Crystal & Space group & System & Method & Result \\
\hline
ZrNbN$_2$ & P6$_3$mc & H$_\text{i}^{0}$ center, 32 atoms per supercell & PBEsol & D(E) averaged from about 0.4 eV below to about 0.4 eV above E$_F$ 0.347 states/eV per atom \\
V$_6$WGe & Pm-3 & Va$_\text{W}^{0}$ center, 32 atoms per supercell & r2SCAN+SOC & D(E) averaged from about 0.4 eV below to about 0.4 eV above E$_F$ 0.974 states/eV per atom \\
Zr$_3$Pt$_3$Al$_2$Ga & Amm2 & - & mTASK & D(E) averaged from about 0.4 eV below to about 0.4 eV above E$_F$ 0.298 states/eV per atom \\
Mn$_2$NiPd & P4/mmm & - & PBEsol & D(E) averaged from about 0.4 eV below to about 0.4 eV above E$_F$ 0.652 states/eV per atom; spin polarization around the Fermi energy -36.04 %; largest on-site spin moment 3.656 μ_B; magneto-crystalline anisotropy energy per atom (positive values indicate an easy axis) -0.003 meV atom⁻¹; uniaxial magnetocrystalline anisotropy constant K$_u$ (positive for easy axis) -0.036 MJ/m³; orbital moment m$_{orb}$ of the most strongly magnetic element 0.011 μ_B \\